Simulation summary

Crystal, Space group, Case, Method, Remark, Result, observed
tetragonal PdMn, P4/mmm, -, DFT-LDA, "doubtful: the run may have ended in a false, metastable or unconverged electronic or spin state", density of states within about 0.4 eV of the Fermi level 0.729 states/eV per atom; largest spin moment on one atom 3.254 μB, "PdMn (CuAuI type, P4/mmm): ordered moment = 4.4 μB (for Mn, 298 K, neutron diffraction)"
Fe7Pt8Mn, Cmmm, -, DFT (PBE), -, density of states within about 0.4 eV of the Fermi level 0.777 states/eV per atom; spin polarisation near the Fermi level -24.46 %; largest spin moment on one atom 3.437 μB, -
orthorhombic NbV3O8, Cmmm, applied [001]–[100] shear of +6.75%, DFT (PBE), -, density of states within about 0.4 eV of the Fermi level 0.453 states/eV per atom; spin polarisation near the Fermi level 92.34 %; largest spin moment on one atom 1.363 μB; energy relative to the unstrained cell 16.35 meV/atom; shear stress 7.314 GPa, -
Cu2SiO4, I41/amd, +2.4% biaxial strain in the (001) plane, DFT-LDA, -, density of states within about 0.4 eV of the Fermi level 0.596 states/eV per atom; largest spin moment on one atom 0.000 μB, -